DFT results

1. Ba2GaTe4 (P21/m): PET-OMat-S (machine-learned potential) bulk modulus 24 GPa
2. Al4AsSb3 (P-4m2): PET-OMAD-S (machine-learned potential) bulk modulus 55 GPa
3. magnesium ruthenium rhodium silicide (MgRuRhSi) (F-43m, No. 216): SevenNet-0 (machine-learned potential) bulk modulus 212 GPa
4. PbFCl-type ZrOS: r2SCAN bulk modulus 180 GPa
5. Cs2CdGeCl6 (Fm-3m, No. 225): PET-MAD-S 1.6 (machine-learned potential) bulk modulus 31 GPa
6. barium magnesium sulfide (BaMg3S4) (P63/mmc, No. 194): PBEsol bulk modulus 66 GPa
7. zirconium iridium phosphide (ZrIrP) (F-43m, No. 216): r2SCAN bulk modulus 181 GPa
8. YSi2TaO8 (I-4m2, No. 119): PET-OMAD-S (machine-learned potential) bulk modulus 211 GPa